Compound  Case  Theory  Remark  net growth per cycle of platinum at a deposition temperature of 100 °C [atoms/nm²]  net growth per cycle of silicon at a deposition temperature of 100 °C [atoms/nm²]
thermal ALD of PtSi on Si-terminated PtSi(011) (axes b < a < c) from Pt(MeCp)(CH3)3, then SiCl4, then H2  doses: 10 Pa for 2 s then 100 Pa for 10 s then 100 Pa for 10 s, with 5 s purges  a mean-field microkinetic model on optB88-vdW//rev-vdW-DF2 (worse than guessing on published processes)  this model missed its lab check; growth from the precursor alone may be false; the model has no sink for the precursor's carbon, so any that stays limits growth; saturation is unsure, as dense layers rebuild the surface; no growth of PtSi, with solid SiC favoured; that may be false, as this functional puts deposition too far uphill  0.00  0.00